At the PBEsol level, the (101) facet of As4CaCu8 (space group I4/m) (7.1 Å film) shows a specific surface energy of 0.9 J m⁻². According to HSE06, the (001) surface of Ni2AlP (space group P21/c) (7.8 Å film) (remark: doubtful: it includes the strain energy of another functional's geometry) has a specific surface energy of 2.1 J m⁻². At the LDA level, the (111) facet of In3Yb (space group Pm-3m) (5.3 Å film) (remark: doubtful: it includes the strain energy of another functional's geometry) shows a specific surface energy of 0.8 J m⁻². According to EAM (force field), the (100) surface of FeCoPt2 (space group I4/mmm) (7.5 Å film) has a specific surface energy of 2.6 J m⁻². At the optB88-vdW level, the (110) facet of Hf4MoPd (space group P4/mmm) (7.0 Å film) (remark: doubtful: it includes the strain energy of another functional's geometry) shows a specific surface energy of 2.0 J m⁻². According to r²SCAN+rVV10, the (110) facet of FeMn2Ni2Pd (space group P4mm) (5.8 Å film) (remark: doubtful: it includes the strain energy of another functional's geometry) has a specific surface energy of 2.2 J m⁻². At the r²SCAN+D4 level, the (11-20) facet of CsLa2O4Rb (space group P-6m2) (5.6 Å film) shows a specific surface energy of 0.9 J m⁻². According to PBEsol, the (100) facet of Hf2Se3 (space group P2_1/m) (12.7 Å film) has a specific surface energy of 0.8 J m⁻². At the EAM (force field) level, the (001) facet of AuFePd3 (space group C2/c) (6.7 Å film) shows a specific surface energy of 1.4 J m⁻². At the PET-MAD-S 1.6 (machine-learned potential) level, the (110) facet of BaCaSr4 (space group P4/mmm) (6.7 Å film) (remark: doubtful: the cells may differ in a second way, such as a distortion that only some of them made, so their differences needn't come from the stated change) shows a specific surface energy of 0.4 J m⁻². At the PBEsol level, the (10-10) facet of AlCuLu (space group P-62m) (18.1 Å film) shows a specific surface energy of 1.8 J m⁻². At the EAM (force field) level, the (100) facet of AlNi2Pt6 (space group C2/m) (8.1 Å film) shows a specific surface energy of 2.5 J m⁻². According to r²SCAN+SOC, the (110) facet of Ca2MgSr2 (space group I4/mmm) (8.8 Å film) has a specific surface energy of 0.5 J m⁻². At the r2SCAN level, the (010) facet of CoIn2 (space group Fddd) (7.0 Å film) (remark: doubtful) shows a specific surface energy of 0.7 J m⁻². At the r²SCAN+rVV10 level, the (010) facet of Cu2FrRbTe2 (space group Cm) (8.7 Å film) shows a specific surface energy of 0.5 J m⁻². At the PBEsol level, the (100) facet of AgGa2PtSr (space group P4/nmm) (4.4 Å film) shows a specific surface energy of 1.0 J m⁻². At the HSE06 level, the (100) facet of Al4CoRu3 (space group I4/mmm) (4.2 Å film) (remark: doubtful: it includes the strain energy of another functional's geometry) shows a specific surface energy of 2.2 J m⁻². According to PBEsol, the (101) facet of Ga2Te5 (space group I4/m) (5.1 Å film) has a specific surface energy of 0.2 J m⁻². At the rMS-RPBEl level, the (100) facet of Mo2NiRh (space group I4/mmm) (3.7 Å film) (remark: doubtful: it includes the strain energy of another functional's geometry) shows a specific surface energy of 2.6 J m⁻². According to PBEsol, the (010) surface of Hf2MoPtSi2 (space group Pmc21) (15.4 Å film) has a specific surface energy of 2.5 J m⁻². According to HSE06, the (11-20) facet of CoGa4Ru2Sc (space group R-3m) (8.5 Å film) (remark: doubtful: it includes the strain energy of another functional's geometry) has a specific surface energy of 1.6 J m⁻². At the PBEsol level, the (100) facet of orthorhombic BCr (8.7 Å film) shows a specific surface energy of 4.6 J m⁻². According to PBEsol, the (11-20) facet of PbSb2O6-type MnO6Sb2 (10.4 Å film) has a specific surface energy of 1.3 J m⁻². At the HISS+SOC level, the (10-11) facet of As2O6Ra (space group P-31m) (10.4 Å film) (remark: doubtful: it includes the strain energy of another functional's geometry) shows a specific surface energy of 0.6 J m⁻². At the r2SCAN level, the (110) facet of Co4NiPt4 (space group I4/mmm) (11.2 Å film) (remark: doubtful: it includes the strain energy of another functional's geometry) shows a specific surface energy of 2.3 J m⁻². At the PET-OMat-S (machine-learned potential) level, the (101) facet of CaSc4Zn5 (space group P4/mmm) (9.9 Å film) shows a specific surface energy of 1.2 J m⁻². According to MACE-MPA-0 (machine-learned potential), the (010) facet of GeO2 (space group Pna2_1) (10.8 Å film) has a specific surface energy of 1.3 J m⁻². According to PBEsol, the (100) facet of Ca2PSb2Sc2 (space group I4/mmm) (4.8 Å film) has a specific surface energy of 0.7 J m⁻². At the PBEsol level, the (10-10) surface of Y2Pt4InGa (space group P-3m1) (3.8 Å film) shows a specific surface energy of 1.9 J m⁻². At the r2SCAN level, the (110) facet of PdPtSc2 (space group Fm-3m) (13.8 Å film) shows a specific surface energy of 1.3 J m⁻². At the vdW-DF3-opt1 level, the (100) facet of Nb5W4 (space group I4/mmm) (9.7 Å film) (remark: doubtful: it includes the strain energy of another functional's geometry) shows a specific surface energy of 3.9 J m⁻². At the LDA level, the (110) facet of N3O2Ti8 (space group C2/m) (10.1 Å film) (remark: doubtful: it includes the strain energy of another functional's geometry) shows a specific surface energy of 2.6 J m⁻².